DFT results

compound; system; method; remark; result
amorphous InGaZnO4 with a low mass density of 4.75 g cm⁻³; "Ga atom (neighbours O at 1.84, 1.85 and 1.86 Å; H at 1.59 Å; nearest metal Zn at 2.88 Å; 1.59 Å from the defect) at an O vacancy holding one H (charge -1; as H on metal; the missing O was bonded to 1 In and 2 Ga; nearest metals Ga at 1.6 Å, Ga at 1.8 Å, In at 2.3 Å, Zn at 3.2 Å and Zn at 3.2 Å)"; HSE06 on r2SCAN geometries; "such values missed their lab check; a learned potential made the glass; metals trap two of the electrons, and in HSE06 such forms are almost never as stable as charge +1"; "⁷¹Ga quadrupole coupling constant (C_Q) 13.2 MHz; EFG tensor asymmetry 0.23"
low-cristobalite SiO2 (101) facet terminated by single silanols at 4.9/nm²; "C atom (in C12H15HfO; bonded to 3 C and Hf; one of 2 alike) of the adsorbed product of the step O-Hf(MeCp)2(OMe)* + H2O → O-Hf(MeCp)2(OH)* + MeOH (earlier: Hf(MeCp)2Me(OMe) binds at O-H and loses Me as CH4), coverage 0.61 per nm²"; PBEsol ΔSCF on r2SCAN+rVV10 geometries; "its lab check passed, but had no case like this; the product may have lower forms"; C 1s XPS binding energy referred to the vacuum level of the surface before adsorption and calibrated to a single measured peak 290.58 eV
an isolated pair of neutral Nb and Bi atoms; lowest electronic state found, spin-unrestricted; scalar-relativistic MP2; unlike r2SCAN's; "number of excess majority-spin electrons at a distance of 1.3 Å 0.00; number of excess majority-spin electrons at a distance of 1.4 Å 0.00; number of excess majority-spin electrons at a distance of 2 Å 0.00; number of excess majority-spin electrons at a distance of 2.2 Å 0.00; number of excess majority-spin electrons at a distance of 2.4 Å 0.00"
bare tungsten(110); "reaction Hf(OtBu)4 → Hf(OtBu)3* + OtBu* (Hf(OtBu)4 = tetrakis(tert-butoxo)hafnium) at a full inhibitor layer of 3-hexyne (bound by hexyne → C6H9* + ½ H2; 3.4 per nm²), less one molecule per cell,, 1.48 nm² cell, gas at 10 Pa"; transition-state theory on rev-vdW-DF2//r2SCAN+rVV10; "not checked against measurements; its electronic state is in doubt; the product can fall back, so it assumes a further step that takes 1 s; with estimated vibrations"; "log10 of the net rate per site in s⁻¹ at 150 °C, ignoring competing reactions -31.3; log10 of the net rate per site in s⁻¹ at 250 °C, ignoring competing reactions -29.4; log10 of the net rate per site in s⁻¹ at 350 °C, ignoring competing reactions -28.2"
m-ZrO2(-111) hydroxylated with 4.5 bridging OH nm⁻²; "reaction [C4H10O3P]H* + MoCl5 → [C4H10O3P]MoCl4* + HCl at a full inhibitor layer of butylphosphonic acid (bound by BuPO3H2 + OH* → PC4H10O3* + H2O; 4.5 per nm²), less one molecule per cell,, 1.33 nm² cell"; HSE06-D3(BJ)//r2SCAN+rVV10; "not checked against measurements; an unconfirmed saddle; the reference layer relaxed to a lower form"; "transition-state energy relative to the separated reactants 0.19 eV; reaction barrier from the adsorbed state 1.02 eV"
the gas-phase dissociative electron attachment e⁻ + SiH3(OiPr) → SiH2(OiPr) + H⁻; -; PBE0-D3(BJ)//ωB97X-D3(BJ); not checked against measurements; thermochemical onset at 0 K 3.11 eV
EtSH adsorbed on fluorinated wurtzite ZnO(10-10), with 11.9 F per nm²; coverage 0.75 per nm², intact; r2SCAN+rVV10; "the surface is metastable, as it has a lower form; a bond of the surface opens"; "deformation energy of the substrate 0.88 eV; molecular deformation energy on adsorption 0.02 eV; interaction energy between the distorted adsorbate and distorted surface -2.06 eV; change in nonlocal dispersion energy on adsorption -0.22 eV"
gas-phase dissociative electron attachment e⁻ + ZnMePh → ZnPh + CH3⁻; -; r2SCAN-D4//ωB97X-D3(BJ); not checked against measurements; thermochemical onset at 0 K 3.06 eV
shorted metal-ferroelectric-metal structure of Pca2_1 ZrO2(001) with Pt(111) as top and bottom electrodes; 8 cation planes thick, fcc Pt strained to fit the film, abrupt single-domain model, polarization counted from cubic fluorite; self-consistent HSE06 on r2SCAN+rVV10 geometries; "the same calculation in HSE06 missed its lab check; the electrode is strained by up to 5.3%; an electrode reconstructed; a hybrid is unreliable in the metal"; "n-type Schottky barrier with polarisation pointing away from the interface 3.16 eV; electron Schottky barrier height with polarization pointing toward the interface 3.23 eV; hole barrier height for polarization directed away from the interface 2.36 eV; hole SBH at the interface on the head side of the polarization vector 2.29 eV"
neutral Si–O bond hydrolysis in Si(OH)3–OSiH3 (SiO2 cluster model) in water; 3 further explicit waters, in pure water, associative path; B3LYP-D4/C-PCM; this method missed its lab check; increase in Gibbs energy at 25 °C across the pair of points setting the barrier in ωB97M-V 89.9 kJ mol⁻¹
outward N diffusion at Cu(111); 2.0 N atoms/nm², from its most stable site up to 2.15 Å deep to that on the surface; BEEF-vdW + harmonic transition-state theory on rescaled rev-vdW-DF2 geometries and vibrations; -; "log₁₀ k (T = 200 °C, k in s⁻¹) 10.3; log₁₀ k (T = 300 °C, k in s⁻¹) 10.7; log₁₀ k (T = 400 °C, k in s⁻¹) 11.1"
adsorbate-free α-Al2O3(0001); ordered monolayer of the thiol C11H25NS (R-SH → RS* + H*, R = 11-aminoundecyl, H* on a surface anion), 2.56 molecules per nm², 1 per cell; BEEF-vdW on rev-vdW-DF2 geometries; not checked against measurements; energy of reaction per attached molecule starting from the unfunctionalised substrate and the gas (negative if downhill) -1.98 eV